compound & system & functional & remark & result \\
\hline
atomic Si adsorbed on Al/Cu-terminated η2-CuAl(001) (axes b < c < a) & - & RPBE//rev-vdW-DF2 & the same calculation in rev-vdW-DF2 missed its lab check & reaction energy of formation from gaseous SiH4 and gaseous H2 -0.25 eV \\
O vacancy near the interface of SiO2 on a Si0.5Ge0.5(001) layer strained to the Si lattice & 1.8 Å from interface 1 on the amorphous SiO2 side, site bound to 2 Si, Fermi energy at the Si0.5Ge0.5 valence band edge, chemical potential from molecular O2 & HSE06 & one site in one model; not checked against measurements & formation energy, charge state 0 5.13 eV \\
SiH3 adsorbed on Si-terminated NbSi2(10-12) precovered with 16.3 F per nm² & 1.53 nm² cell & optB88-vdW//rev-vdW-DF2 & the same calculation in rev-vdW-DF2 missed its lab check on clean surfaces; the surface itself rearranges; the layer rearranges into a higher form than its reference, and a lower one may exist; the layer has a lower arrangement that the search missed; may include a further rebuilding of the surface & reaction energy of formation from gaseous SiH4 and gaseous H2 0.38 eV; change in adsorbate binding energy from the clean surface (positive = weakened, negative = strengthened) 1.23 eV \\
CH3CH2CHC adsorbed on Si-terminated HfSi(210) (axes b < c < a) & - & optB88-vdW//rev-vdW-DF2 & the same calculation in rev-vdW-DF2 missed its lab check & reaction energy of formation from gaseous CH4 and gaseous H2 3.03 eV \\
an O vacancy near the interface of HfO2/SiO2 on Si(110) & 0.1 Å into the amorphous HfO2 from interface 2, the first interface of SiO2 with HfO2, at a site bonded to 2 Hf + 1 Si, Fermi level at the VBM of Si, against O2 molecules & HSE06 & one site in one model; not checked against measurements & formation energy, charge state +1 5.45 eV; formation energy, charge state 0 6.23 eV \\
CH3CNCH2 adsorbate on a Ni/Si-terminated NiSi(010) slab (bulk axes b < a < c) & - & RPBE//rev-vdW-DF2 & the same calculation in rev-vdW-DF2 missed its lab check & formation energy taking CH4(g), NH3(g) and H2(g) as reference states 3.78 eV \\
SiHF2 adsorbed on the Rh(100) surface & - & rev-vdW-DF2 & this method missed its lab check & formation energy taking HF(g), SiH4(g) and H2(g) as reference states -3.61 eV \\
SiH3 adsorbed on Ir(111) already carrying 7.8 Cl adatoms per square nanometre & surface cell area 1.03 nm² & RPBE//rev-vdW-DF2 & the same calculation in rev-vdW-DF2 missed its lab check on clean surfaces; a bond is so stretched that an adsorbate may be little more than its pieces; the layer rearranges into a higher form than its reference, and a lower one may exist; an adsorbed state may be short-lived; the search may have missed a lower arrangement of the layer & reaction energy of formation from gaseous SiH4 and gaseous H2 -0.43 eV \\
O vacancy in the interfacial region between an amorphous Al2O3 film and the SnO(001) substrate & 1.5 Å from interface 2 on the amorphous Al2O3 side, site bound to 3 Al, Fermi energy at the SnO valence band edge, chemical potential from molecular O2 & HISS & one site in one model; a lower structure may be missing; not checked against measurements & formation energy, charge state +2 7.28 eV \\
interstitial H near the interface of SiO2 on 4H-SiC(1-100) & 1.8 Å into the 4H-SiC from interface 2, bonded to 1 Si at charge +1, bonded to 1 Si at charge -1, Fermi level at the VBM of 4H-SiC, against H2 molecules & HSE06 & one site in one model; the defect moves or rebonds away from this site; not checked against measurements & formation energy, charge state +1 0.36 eV \\
SiH3 adsorbed on Ru(0001) already carrying 5.9 Cl adatoms per square nanometre & surface cell area 1.02 nm² & RPBE//rev-vdW-DF2 & the same calculation in rev-vdW-DF2 missed its lab check on clean surfaces & reaction energy of formation from gaseous SiH4 and gaseous H2 -1.02 eV; change in adsorbate binding energy from the clean surface (positive = weakened, negative = strengthened) 0.93 eV \\
CH3CH(CH3)NCHCNCH(CH3)CH3(ads) on CoSi2(110) with Co/Si termination & - & rev-vdW-DF2 & this method missed its lab check & formation energy taking CH4(g), NH3(g) and H2(g) as reference states 5.72 eV \\
atomic C adsorbed on Mo(110) precovered with 8.9 Cl per nm² & 1.12 nm² cell & rev-vdW-DF2 & this method missed its lab check on clean surfaces; the surface itself rearranges; the layer rearranges into a higher form than its reference, and a lower one may exist & reaction energy of formation from gaseous CH4 and gaseous H2 1.17 eV; change in adsorbate binding energy from the clean surface (positive = weakened, negative = strengthened) 0.30 eV \\
SiH2CH3 on the Ni-terminated (100) surface of δ-Ni2Si (axes b < a < c) bearing 2.9 PF3 species per nm² & surface cell area 1.05 nm² & optB88-vdW//rev-vdW-DF2 & the same calculation in rev-vdW-DF2 missed its lab check on clean surfaces; the layer rearranges into a higher form than its reference, and a lower one may exist & formation energy taking CH4(g), SiH4(g) and H2(g) as reference states -1.39 eV; change in adsorbate binding energy from the clean surface (positive = weakened, negative = strengthened) 0.13 eV \\
V_N near the Si3N4/Si(111) interface & a-Si3N4, 4.5 Å from interface 1, 3-Si-bonded site, E_F at Si VBM, chemical potential from the N2 molecule & HISS & one site in one model; not checked against measurements & formation energy, charge state +1 4.58 eV; formation energy, charge state 0 5.20 eV; formation energy, charge state -1 4.83 eV \\
AlF2 adsorbed on the Al-terminated Ni2Al3(10-11) surface & - & optB88-vdW//rev-vdW-DF2 & the same calculation in rev-vdW-DF2 missed its lab check & formation energy relative to Al(s), HF(g) and H2(g) -4.13 eV \\